Crystal & Symmetry & System & Theory & Remark & Substitutional energy [eV] \\
\hline
Nb6WRh & Pm-3 & Mn on the W site (MnW), 1 out of 4 & PET-OMat-S (machine-learned potential) & - & -0.11 \\
TaMoSSe3 & P3m1 & Sb substituting for S (next to 3 Mo), 1 in 6 & MS-PBEl & doubtful: it includes the strain energy of another functional's geometry & 1.95 \\
Rb2TeO2F4 & I4/m & Ba on the Rb site (BaRb), 1 out of 8 & AM05 & doubtful: it includes the strain energy of another functional's geometry & -1.66 \\
MoPt2-type WPt2 & - & Ag on the W site (AgW), 1 out of 9 & PET-OMAD-S (machine-learned potential) & - & 1.54 \\
orthorhombic magnesium metasilicate perovskite & - & Cr on the Mg site (CrMg), 1 out of 8 & r2SCAN & doubtful: it includes the strain energy of another functional's geometry & 3.52 \\
MnNi3Se4 & P-43m & As on the Se site (AsSe), 1 out of 16 & HSE06 & - & 0.55 \\
La6GeAs3S2 & P-1 & Al on the As site (AlAs) (site 2 of 2), 1 out of 9 & HSE06 & doubtful: it includes the strain energy of another functional's geometry & 4.08 \\
Ta3V2C5 & C2/m & Ge on the C site (Ge_C) (next to 3 Ta and 3 V), 1 out of 15 & HSE06 & - & 2.79 \\